When the reaction O-Zr(C5H5)(NMe2)2* + NH3 → O-Zr(C5H5)(NH2)(NMe2)* + HNMe2 (co-reactant's ligand exchange; following O-H* + ZrCp(NMe2)3 → O-Zr(C5H5)(NMe2)2* + HNMe2; the grafted Zr is bonded to one O of the surface) on α-cristobalite SiO2(101) with single silanols (one OH per surface Si) at 4.9 per nm² (1.63 nm² cell) is calculated with transition-state theory on ωB97M-V//r²SCAN+rVV10 (remark: r2SCAN+rVV10 missed its lab check on barriers; a barrierless path may exist; a higher saddle may lie on the way; a lower path may exist; other bonds change too; the products lie above the transition state), the decadic logarithm of the rate per available site in 1/s, from the gas phase over the barrier, at 1 Torr and 100 °C is 1.6, the decadic logarithm of the rate per available site in 1/s, from the gas phase over the barrier, at 1 Torr and 200 °C is 1.4, the decadic logarithm of the rate per available site in 1/s, from the gas phase over the barrier, at 1 Torr and 300 °C is 1.4 and the decadic logarithm of the rate per available site in 1/s, from the gas phase over the barrier, at 1 Torr and 400 °C is 1.3.

When the Ga-O bond-breaking step in the aqueous H3PO4 etching of In, Ga, Zn or Sn oxide (e.g. IGZO or ITO, modeled by the Ga(OH)2(H2O)-OIn(OH)2(H2O) cluster) (3 further explicit waters, etchant at 1 mol/L, a path on which the metal first binds the new group) is calculated with r²SCAN-D4/SMD//B3LYP-D4 (remark: this method missed its lab check; the metal has fewer neighbors than in many solids, so may react far more easily than its film; the metal may hold too few waters; ωB97M-V's barriers on metals are below measured ones; forms with a further bridge, which can be much lower, were left out), the effective activation Gibbs energy at 25 °C (maximum rise above the lowest preceding minimum, reactants included) is 45.3 kJ mol⁻¹ and the log10(k_Eyring/s⁻¹) per bond at 25 °C with 1 mol/L etchant is 4.9.

When vanadium at the In position in bixbyite indium sesquioxide (charge +2, on the In site with 6 O at 2.13 to 2.23 Å, atom: O with 1 V at 1.80 Å and 3 In at 2.36 to 2.38 Å, 1.8 Å from the defect) is calculated with r²SCAN ΔSCF (remark: such values missed their lab check), the O 1s binding energy shift with respect to the pristine bulk is 1.11 eV, the initial-state contribution to the O 1s core-level shift relative to the perfect crystal is 1.50 eV and the final-state term of the O 1s CLS (referenced to the defect-free bulk) is -0.39 eV.

We ran RPBE + defect scattering theory on Sn at the Mo position (Sn_Mo) in tetragonal molybdenum disilicide (I4/mmm) (remark: not checked against measurements; only the initial slope, as a whole at.% may add far less; may not be converged with the cell's size) and found that its direction-averaged residual resistivity per atomic percent in the dilute limit is 301 μΩ cm per at.%.